Simulation summary

α-GaN, S-on-N substitution next to a F-on-N substitution (S_N–F_N), q = +1 by r2SCAN (remark: such values missed their lab check, which had only other elements) => initial-state Ga 2p binding-energy shift from the perfect crystal (one atom 1.9 Å from the defect's centre) 0.56 eV, initial-state Ga 2p binding-energy shift from the perfect crystal (mean over 3 atoms 2.6 Å from the defect's centre, the lower in value of 2 sorts there) 0.82 eV, initial-state Ga 2p binding-energy shift from the perfect crystal (one atom 2.6 Å from the defect's centre, the higher in value of 2 sorts there) 0.92 eV, initial-state Ga 2p binding-energy shift from the perfect crystal (one atom 3.1 Å from the defect's centre) 0.45 eV, initial-state Ga 2p binding-energy shift from the perfect crystal (one atom 3.5 Å from the defect's centre) 0.25 eV, initial-state Ga 2p binding-energy shift from the perfect crystal (one atom 3.7 Å from the defect's centre) 0.77 eV
SiH4 adsorbed on the Ni/Si-terminated (111) surface of NiSi precovered with 1.3 iPr-amd per nm², 1.54 nm² cell, iPr-amd: N,N'-diisopropylacetamidinate by optB88-vdW//rev-vdW-DF2 (remark: the same calculation in rev-vdW-DF2 missed its lab check on clean surfaces; an adsorbed state may be short-lived) => adsorption energy (negative if bound) -0.42 eV